At the PBEsol level, a (100) film of SmCoGe (about 11 Å thick, with Pb for the outermost Ge) (remark: doubtful) shows a work function of 4.13 eV.
According to HISS, the (1 0 1) face of MoCuAl4 [P4/mmm] (6.7 Å slab) (remark: doubtful: the cells may differ in a second way, such as a distortion that only some of them made, so their differences needn't come from the stated change) has a work function of 4.33 eV.
At the HSE06 level, a (100) film of BaRhPdSb2 (about 9 Å thick (on the ordered crystal's own axes), with Co for the outermost Rh) (remark: doubtful) shows a work function of 3.77 eV.
At the SOGGA level, a film with its surfaces parallel to the (110) planes of Hf5RuRh4 (thickness ≈ 9 Å) shows a work function of 4.10 eV.
At the BLYP level, the (1 1 0) face of CaLa4Ag5 [P4/mmm] (5.2 Å slab) shows a work function of 1.68 eV.
At the r²SCAN+SOC level, the (1 1 0) face of Au4Si [I-42m] (15.9 Å slab) shows a work function of 4.51 eV.
According to r²SCAN, the (110) surface of Ti5Ru4Zn [P4/mmm] (8.6 Å film) has a work function of 4.56 eV.
At the LDA level, the (0 1 0) face of Ti2AgAl3 [Cmmm] (6.2 Å slab) shows a work function of 4.38 eV.
At the HISS+SOC level, the (0 0 1) face of WCr [Imma] (12.8 Å slab) shows a work function of 5.05 eV.
At the HSE06 level, the (1 0 0) face of Ag4Al7 [C2/m] (9.1 Å slab) shows a work function of 3.85 eV.
At the PBEsol+D3(BJ) level, substitutional Bi on the Sn site in a sheet of Sn2GeS2Se4 (with 16.7% bismuth) shows a work function of 6.04 eV.
At the r²SCAN level, a film with its surfaces parallel to the (100) planes of Pt4Ni4Ga (thickness ≈ 8 Å, indices referred to the ordered cell) (remark: doubtful) shows a work function of 4.68 eV.
At the r²SCAN level, the (10-10) face of TaAgS2 [P6_3/mmc] (11.4 Å slab) shows a work function of 4.31 eV.
At the HISS level, the (0001) face of Sc4Rh2Ga [R-3m] (21.8 Å slab) shows a work function of 2.75 eV.
According to GAM, a sheet of TiCo2Se3 [P21/m] (2 layers) has a work function of 4.74 eV.
At the HSE06 level, the (11-20) face of Pt2CuIn4 [R-3m] (4.3 Å slab) shows a work function of 4.15 eV.
At the HSE06 level, the (11-20) face of Sr2LaRh [R3m] (4.1 Å slab) (remark: doubtful: the cells may differ in a second way, such as a distortion that only some of them made, so their differences needn't come from the stated change) shows a work function of 2.31 eV.
At the HSEsol level, the (11-20) surface of MgSc2N [P63/mmc] (4.8 Å film) shows a work function of 3.28 eV.
At the r²SCAN+SOC level, the (1 0 0) face of MgIrP [Pnma] (6.4 Å slab) shows a work function of 4.37 eV.
According to PBEsol, the (0 0 1) face of MnCo8 [I4/mmm] (6.9 Å slab) has a work function of 4.67 eV.
At the HSE06+D3(BJ) level, a sheet of HfTaS2Se2 [C2/m] (2 layers) (remark: doubtful) shows a work function of 5.04 eV.
According to HSE06, the (10-11) face of Ir4Ni [R-3m] (4.6 Å slab) has a work function of 5.28 eV.
At the PBEsol level, the (010) surface of MoPAs [Cmc21] (5.7 Å film) shows a work function of 4.86 eV.
At the rev-vdW-DF2 level, the (100) surface of Sr2PbGe2 [Cmmm] (6.0 Å film) shows a work function of 3.51 eV.